Computed values

Compound  Space group  Case  Method  Remark  Magnetic moment per atom [Bohr magnetons per atom]  measured
TiPd3Zn2  P4/mmm  -  AM05  -  0.03  -
(100)-oriented double perovskite strontium cobalt tungstate surface  I4/m, No. 87  11.0 Å film  r2SCAN+rVV10  not the ground state  0.30  -
TiVPt<sub>6</sub>  P4/mmm  -  PBEsol  -  0.17  -
monoclinic CaMnCl6  C2  -  r2SCAN+rVV10  -  0.38  -
Co3AgCu3  R3m  (11-20) surface, 3.8 Å film  r²SCAN  -  0.83  -
TaMnNiRh5  Pmmm  -  PBEsol+SOC  -  0.41  -
IrCoGe<sub>2</sub>(110) slab  P4/mmm  film thickness 4.1 Å  PBEsol+SOC  -  0.26  -
CoPt  I4<sub>1</sub>/amd  -  LDA  -  1.03  CoPt (tetragonal, P4/mmm): saturation moment per atom 1.18 μB (low temperature)
RhMn<sub>3</sub>Te<sub>8</sub>  R-3m  2D sheet, 2-layer slab  HSE06  -  0.72  -
Rb<sub>2</sub>LiTiCl<sub>6</sub>(10-10) slab  P-3m1  film thickness 6.0 Å  HSE06  -  0.10  -
MnP-type VS(010) slab  -  film thickness 4.7 Å  r²SCAN  -  0.18  -
SmRh<sub>2</sub>B<sub>2</sub>C  I4/mmm  -  PBEsol  -  0.87  -
MnCo3Al2  P4/mmm  (101) surface, 8.0 Å film  PBEsol  -  0.81  -
RaCrS<sub>2</sub>  P4/nmm  -  r²SCAN  -  1.00  -
Nb<sub>3</sub>VTe<sub>8</sub>  R-3m  -  r2SCAN+D3(BJ)  not the ground state  0.23  -
RbNdS2  R-3m  (11-20) surface, 4.1 Å film  PBEsol+SOC  -  0.74  -
Fe<sub>2</sub>O<sub>3</sub>  R-3c  -  r²SCAN  -  1.32  Fe2O3 (γ): saturation moment per atom 0.48 μB (0 K)
Pd2AuCu2  -  (001) film, about 9 Å thick ({110} on the underlying tetragonal axes), with Ni for the outermost Pd  HSEsol  -  0.21  -
ErTiGe(100) slab  P4/nmm  film thickness 4.0 Å  LDA  -  1.12  -
UCuPO(100) slab  P4/nmm  film thickness 3.7 Å  PBEsol+SOC  doubtful: the cells may be in different spin or electronic states, so their differences needn't come from the stated change  0.42  -
FePdNi<sub>4</sub>  C2/m  -  PBEsol  -  0.93  -
Co2Pd6Ni  Fmmm  (001) surface, 11.4 Å film  HSE06  doubtful: the cells may be in different spin or electronic states, so their differences needn't come from the stated change  0.83  -
Rh4Co  I4/m  (110) surface, 4.2 Å film  PBEsol  -  0.89  -
MgMnPd<sub>6</sub>(100) slab  I4mm  film thickness 3.9 Å  PBEsol  -  0.59  -
Gd<sub>2</sub>SCl<sub>4</sub>(001) slab  C2/c  film thickness 3.4 Å  r²SCAN  -  2.00  -
Pd<sub>5</sub>Ni(10-10) slab  R32  film thickness 5.4 Å  r²SCAN  -  0.50  -
CeCrS<sub>3</sub>(010) slab  Pnma  film thickness 3.7 Å  MS0  -  0.60  -
Cr2Pt6B  -  (111) film, about 14 Å thick (on the ordered crystal's own axes)  HSE12  -  0.82  -
LiFeAl2O6  C2/m  (010) surface, 8.4 Å film  r²SCAN  not the ground state  0.30  -
MnCo<sub>4</sub>Al<sub>5</sub>(110) slab  P4/mmm  film thickness 8.0 Å  optPBE-vdW  -  0.24  -
KCoCl<sub>3</sub>  -  slab cut parallel to the (10-10) plane, thickness t ≈ 12 Å (ordered-cell indices), Rb substitution at the outermost K sites  PBEsol  -  0.60  -
BaFeRhAs2  I-4m2  (100) surface, 6.0 Å film  r²SCAN  -  0.48  -